DFT results

Crystal & Case & Theory & Remark & Result \\
\hline
Si(111) with a monolayer of H in on-top sites (one per top-layer Si) & one impact of a neutral 25 eV Ar atom, incident along the normal, aimed at a point 0.1 Å from the highest Si atom, on a line that passes 0.10 Å from H 1.5 Å above the top and 0.10 Å from Si at the top, slab at 0 K & r2SCAN+rVV10 on r2SCAN geometries & not checked against measurements; one trajectory, not a mean & lasting energy change (of the relaxed slab and whatever left it, at rest, over the untouched slab and the free projectile) 9.17 eV \\
β-Si$_3$N$_4$(0001) carrying 6.0 NH$_2$ and 6.0 NH per nm² and 2.7 nm⁻² of added HCl & one impact of a neutral 50 eV Ar atom, incident along the normal, on a line that passes 1.67 Å from Cl 1.9 Å above the top and 1.51 Å from H 0.5 Å above the top, slab at 0 K & RPBE on r2SCAN geometries & not checked against measurements; a longer run might end differently; one trajectory, not a mean & lasting energy change (of the relaxed slab holding the Ar and whatever left it, at rest, over the untouched slab and the free projectile) 12.05 eV \\
clean amorphous Al$_2$O$_3$ surface & one impact of a neutral 25 eV Ar atom, incident along the normal, aimed at a point 0.1 Å from the highest Al atom, on a line that passes 0.10 Å from Al 0.5 Å below the top and 1.69 Å from O at the top, slab at 0 K & PBEsol on r2SCAN geometries & not checked against measurements; one trajectory, not a mean; a learned potential made the glass & lasting energy change (of the relaxed slab and whatever left it, at rest, over the untouched slab and the free projectile) 0.36 eV \\
initially bare TiN(100), after 5.6 exchanges per nm² of N for O & one impact of a neutral 25 eV Ar atom, incident along the normal, on a line that passes 1.02 Å from O at the top and 1.35 Å from Ti 0.2 Å below the top, slab at 0 K & r2SCAN+rVV10 on r2SCAN geometries & not checked against measurements; one trajectory, not a mean & lasting energy change (of the relaxed slab and whatever left it, at rest, over the untouched slab and the free projectile) 1.89 eV \\
Cl:Si$_{0.5}$Ge$_{0.5}$(100)-2×1 with one terminal Cl on each of the two atoms of every dimer & one impact of a neutral 25 eV Xe atom, incident along the normal, on a line that passes 0.53 Å from Cl 2.0 Å above the top and 1.22 Å from Ge at the top, slab at 0 K & PBEsol on r2SCAN geometries & not checked against measurements; a longer run might end differently; the slab is thin for this impact; one trajectory, not a mean & lasting energy change (of the relaxed slab and whatever left it, at rest, over the untouched slab and the free projectile) 3.90 eV \\
fluorinated (-111) surface of monoclinic HfO$_2$ with 18.3 fluorine atoms per square nanometer & one impact of a neutral 25 eV Ar atom, incident along the normal, on a line that passes 1.88 Å from F 1.8 Å above the top and 1.18 Å from F 1.2 Å above the top, slab at 0 K & PBEsol on r2SCAN geometries & not checked against measurements; a longer run might end differently; one trajectory, not a mean; too near zero to tell its sign & lasting energy change (of the relaxed slab and whatever left it, at rest, over the untouched slab and the free projectile) 0.05 eV \\
clean W(100) & one impact of a neutral 25 eV He atom, incident along the normal, on a line that passes 1.63 Å from W at the top and 1.06 Å from W 1.5 Å below the top, slab at 0 K & r2SCAN & not checked against measurements; a longer run might end differently; the slab is thin for this impact; one trajectory, not a mean & lasting energy change (of the relaxed slab holding the He and whatever left it, at rest, over the untouched slab and the free projectile) 5.89 eV \\
clean Cu(111) & one impact of a neutral 50 eV Ar atom, incident at 30° from the normal, on a line that passes 0.53 Å from Cu at the top and 1.92 Å from Cu at the top, slab at 0 K & r2SCAN & not checked against measurements; one trajectory, not a mean & lasting energy change (of the relaxed slab and whatever left it, at rest, over the untouched slab and the free projectile) 1.83 eV \\